crystal; space group; case; method; remark; result; experiment
orthorhombic Li3SbS4; #31; -; r2SCAN+rVV10; -; formation energy -0.99 eV per atom; -
tetragonal SrPr2Al2O7 (strontium praseodymium aluminum oxide); #139; -; DFT-HSE06; 4f levels left out; calculated least direct gap 4.96 eV; -
trigonal NaMgAlB26C6N20; #143; -; DFT-HSE06; -; calculated least direct gap 0.78 eV; -
tetragonal TaAs (tantalum arsenide); #109; -; DFT-r2SCAN; -; "density 12.25 g/cm³; cohesive energy 6.05 eV/atom; states at Fermi level 0.045 per eV per atom"; -
rhombohedral Ge23MoN32; #166; -; r2SCANh; -; calculated band gap 1.31 eV; -
Sr6Pb2O; Fm-3m; -; DFT-r2SCAN; -; formation energy -1.09 eV per atom; -
LiCrGeO4; P4122; -; r2SCAN+U; -; "density 4.84 g/cm³; energy above competing phases 15 meV/atom"; LiCrGeO4 (spinel, Fd-3m): density = 4.72 g/cm³ (X-ray density)
orthorhombic ZnGa2SnN4 (zinc gallium tin nitride); #31; (010)-oriented surface; r2SCAN+rVV10; -; surface energy 1.96 J/m²; -
orthorhombic ZnV2O6 (zinc vanadium oxide); #60; (010)-oriented surface; r2SCAN+rVV10; -; "semilocal ionisation energy 8.67 eV; semilocal electron affinity 6.23 eV"; -
cubic Tl2HfO3 (thallium hafnium oxide); #216; -; DFT-r2SCAN; -; calculated band gap 2.57 eV; -
Pb7Ti3O7I12; P-3; -; DFT-r2SCAN; -; bulk modulus 13 GPa; -
cubic Ti8C7 (titanium carbide); #225; -; DFT-r2SCAN; -; formation energy -0.95 eV per atom; -